DFT results

Formula  Symmetry  System  Theory  Remark  Surface energy [J/m²]
SrAl2  P6/mmm  (11-20) surface, 11.6 Å film  r2SCAN  doubtful: it includes the strain energy of another functional's geometry  1.08
YMoO3 (yttrium molybdenum oxide)  Pnma  (100) surface plane, 11.8 Å thin film  PBEsol  not the ground state; doubtful: the cells may be in different spin or electronic states, so their differences needn't come from the stated change  1.26
Ta5Cu4Ge4 (tantalum copper germanide)  I4/m  (101) surface plane, 3.4 Å thin film  r2SCAN+SOC  doubtful: it includes the strain energy of another functional's geometry  2.26
PtNi3 intermetallic  R-3m  (10-10) surface plane, 5.3 Å thin film  PBEsol  -  2.32
Sc4TiO4Se4 (001) surface  C2/m  16.2 Å thin film  PBEsol  -  0.82
LaPd4In2 intermetallic  I4/mmm  (101) surface plane, 4.4 Å thin film  r2SCAN+SOC  -  1.10
Zr2NbBi intermetallic  P4/mmm  (110) surface plane, 12.9 Å thin film  HSE03  doubtful: it includes the strain energy of another functional's geometry  1.34
K2PtCl6-type K2TiCl6 (111) surface  -  22.5 Å thin film  HSE06  -  0.05
PdAl2  Fm-3m  (110) surface, 10.4 Å film  HSE06  doubtful: it includes the strain energy of another functional's geometry  1.37
ScNbGe (scandium niobium germanide)  I4/mmm  (001) surface plane, 22.2 Å thin film  r2SCAN  -  1.02
Ru5Pt intermetallic  P-6m2  (11-20) surface plane, 4.1 Å thin film  HSE06  doubtful: it includes the strain energy of another functional's geometry  3.13
CuBO2  I-42d  (110) surface, 12.2 Å film  LDA  doubtful: it includes the strain energy of another functional's geometry  0.94
Mg3S2Se (010) surface  Immm  7.9 Å thin film  HSE06  -  0.41
Ta2MoO6 (tantalum molybdenum oxide)  P4_2/mnm  (001) surface plane, 17.0 Å thin film  PBEsol  -  2.34
In2Ga3AsSb4  Imm2  (010) surface, 6.6 Å film  PBEsol  -  0.55
Y3Au2Zn3 intermetallic  Cmcm  (010) surface plane, 10.3 Å thin film  PBEsol  -  1.08
Hf5Mn4Ga intermetallic  P4/mmm  (110) surface plane, 4.5 Å thin film  BLYP  doubtful: it includes the strain energy of another functional's geometry  1.48
YFe2GeP (100) surface  I4mm  7.7 Å thin film  SevenNet-0 (machine-learned potential)  -  1.39
Y3Ge2Si2 (001) surface  C2/m  13.4 Å thin film  r2SCAN+SOC  doubtful: it includes the strain energy of another functional's geometry  1.01
Cs2AgCuBr6 (cesium silver copper bromide)  I4/mmm  (100) surface plane, 7.4 Å thin film  PBEsol  -  0.16
YBiO3 (yttrium bismuth oxide)  R-3  (0001) surface plane, 9.8 Å thin film  rSCAN  doubtful: it includes the strain energy of another functional's geometry  0.92
BiNbO4 (bismuth niobium oxide)  Cmc2_1  (110) surface plane, 7.6 Å thin film  SevenNet-0 (machine-learned potential)  doubtful  0.38
Co3Pt4Ni  I4/mmm  (100) surface, 7.5 Å film  MACE-MPA-0 (machine-learned potential)  -  2.05
Li2UTe3 (lithium uranium telluride)  C2/m  (010) surface plane, 12.7 Å thin film  PET-OMat-S+D3(BJ) (machine-learned potential)  -  1.02
CoAgAl2  P-3m1  (11-20) surface, 8.5 Å film  PBEsol  -  1.61
CaLa2Zn intermetallic  Immm  (001) surface plane, 6.1 Å thin film  r2SCAN  -  0.95
TiMoAl2 intermetallic  Imm2  (010) surface plane, 12.6 Å thin film  LDA  doubtful: it includes the strain energy of another functional's geometry  2.08
Ni2AuSn2 intermetallic  P3m1  (11-20) surface plane, 6.4 Å thin film  r2SCAN+rVV10  -  1.29
LaPtBN (100) surface  P4/nmm  9.5 Å thin film  PBEsol  -  1.78
BaNi3 intermetallic  R-3m  (11-20) surface plane, 10.2 Å thin film  r2SCAN  doubtful: the cells may be in different spin or electronic states, so their differences needn't come from the stated change  1.24
MgZnO2  Pmmn  (100) surface, 6.0 Å film  rigid-ion Morse (force field)  -  1.96
Ti2WRu intermetallic  P4/mmm  (110) surface plane, 6.5 Å thin film  PBEsol  -  2.91